## tetragonal ordered In0.4Ga0.6As0.8Sb0.2 [I-4m2], neutral Sb-on-Ga antisite defect (site 2 of 2), periodic cell with 30 atoms
r2SCAN results
mean outward shift of the defect site's first shell of neighbours: 0.267 Å
largest shift of a host atom: 0.267 Å

## bromargyrite (AgBr), neutral Ag monovacancy, periodic cell with 32 atoms
r2SCAN results
mean outward shift of the defect site's first shell of neighbours: 0.072 Å
largest shift of a host atom: 0.072 Å

## monoclinic MnPt3Ni8 [P2/m], neutral Pt monovacancy (next to 12 Ni), periodic cell with 24 atoms
r2SCAN results
mean outward shift of the defect site's first shell of neighbours: -0.053 Å
largest shift of a host atom: 0.070 Å

## monoclinic Na2LaBiTe4 [P2/m], neutral La-on-Na antisite defect (site 2 of 2), periodic cell with 32 atoms
r2SCAN results
mean outward shift of the defect site's first shell of neighbours: -0.019 Å
largest shift of a host atom: 0.119 Å

## monoclinic TiGe3O8 [P2/m], neutral O monovacancy (site 3 of 4), periodic cell with 48 atoms
HSE06 results
mean outward shift of the defect site's first shell of neighbours: 0.001 Å
largest shift of a host atom: 0.171 Å

## tetragonal ordered InAs0.875Sb0.125 [I-42m], neutral As monovacancy (site 2 of 3), periodic cell with 32 atoms
r2SCAN results
mean outward shift of the defect site's first shell of neighbours: -0.210 Å
largest shift of a host atom: 0.265 Å

## tetragonal Ba2CuBiO6 [I4/mmm], neutral O monovacancy (site 1 of 2), periodic cell with 40 atoms
r2SCAN results
mean outward shift of the defect site's first shell of neighbours: 0.002 Å
largest shift of a host atom: 0.154 Å

## tetragonal In4GaNAs4 [I-4], neutral In-on-As antisite defect, periodic cell with 30 atoms
r2SCAN results
mean outward shift of the defect site's first shell of neighbours: 0.124 Å
largest shift of a host atom: 0.275 Å

## trigonal Hf2CoCu3Al2 [P3m1], neutral Al-on-Cu antisite defect (next to 3 Al, 1 Co, 3 Cu and 4 Hf), periodic cell with 32 atoms
r2SCAN results
mean outward shift of the defect site's first shell of neighbours: 0.047 Å
largest shift of a host atom: 0.176 Å

## CsMgAgSe2 [C2/m], neutral Mg vacancy, 30-atom cell
r2SCAN results
mean outward shift of the defect site's first shell of neighbours: -0.232 Å
largest shift of a host atom: 1.129 Å

## tetragonal Sc3RuAl2 [P4/mmm], neutral Sc-on-Al antisite defect, periodic cell with 24 atoms
r2SCAN results
remark: doubtful: the result may have an error that comes from the set-up or the analysis
mean outward shift of the defect site's first shell of neighbours: 0.021 Å

## tetragonal La2Ni4GaSi3 [P-4m2], neutral Si monovacancy (4-fold site), periodic cell with 30 atoms
r2SCAN results
mean outward shift of the defect site's first shell of neighbours: 0.149 Å
largest shift of a host atom: 0.160 Å

## monoclinic Bi2InSe4Cl [C2/m], neutral Se monovacancy (next to 1 Bi and 2 In), periodic cell with 24 atoms
PBEsol results
mean outward shift of the defect site's first shell of neighbours: 0.439 Å
largest shift of a host atom: 0.455 Å

## trigonal PdSn6Bi2 [P31m], neutral Sn monovacancy (2-fold site), periodic cell with 27 atoms
PBEsol results
mean outward shift of the defect site's first shell of neighbours: 0.176 Å
largest shift of a host atom: 0.316 Å

## La2Zn7Ga [P-4m2], neutral Zn vacancy (site 2 of 5), 30-atom cell
r2SCAN results
mean outward shift of the defect site's first shell of neighbours: -0.073 Å
largest shift of a host atom: 0.208 Å

## triclinic Ge15C [P1], neutral Ge monovacancy (site 11 of 15), periodic cell with 32 atoms
r2SCAN results
remark: doubtful: a label or description may not fit the structure that was computed
mean outward shift of the defect site's first shell of neighbours: -0.543 Å

## tetragonal ScCo2NiC [P4/mmm], neutral Ni monovacancy, periodic cell with 30 atoms
r2SCAN results
mean outward shift of the defect site's first shell of neighbours: -0.533 Å
largest shift of a host atom: 0.534 Å

## La2Rh3Ge [R-3m], neutral Ge vacancy, 24-atom cell
r2SCAN results
mean outward shift of the defect site's first shell of neighbours: 0.036 Å
largest shift of a host atom: 0.105 Å

## tetragonal Ba2Ag3In4Ga [P-4m2], neutral Ag monovacancy (4-fold site), periodic cell with 30 atoms
r2SCAN results
mean outward shift of the defect site's first shell of neighbours: -0.405 Å
largest shift of a host atom: 0.429 Å

## monoclinic VTaO4 [P2/c], neutral O monovacancy (next to 1 Ta and 2 V), periodic cell with 24 atoms
r2SCAN results
mean outward shift of the defect site's first shell of neighbours: -0.027 Å
largest shift of a host atom: 0.100 Å

## Ta4Co7Ag [R-3m], neutral Co vacancy (next to 6 Co), 36-atom cell
r2SCAN results
mean outward shift of the defect site's first shell of neighbours: -0.063 Å
largest shift of a host atom: 0.071 Å

## tetragonal Pd15AuIn4 [P4/mmm], neutral Au-on-Pd antisite defect (site 1 of 6), periodic cell with 40 atoms
r2SCAN results
mean outward shift of the defect site's first shell of neighbours: 0.016 Å
largest shift of a host atom: 0.025 Å

## tetragonal TaFe2Ni9 [P4/mmm], neutral Fe monovacancy, periodic cell with 48 atoms
r2SCAN results
mean outward shift of the defect site's first shell of neighbours: -0.027 Å
largest shift of a host atom: 0.048 Å

## monoclinic ordered Hg0.5Zn0.5S0.25Te0.75 [Cm], neutral Zn-on-Hg antisite defect (next to 2 S and 2 Te), periodic cell with 32 atoms
r2SCAN results
mean outward shift of the defect site's first shell of neighbours: -0.167 Å
largest shift of a host atom: 0.177 Å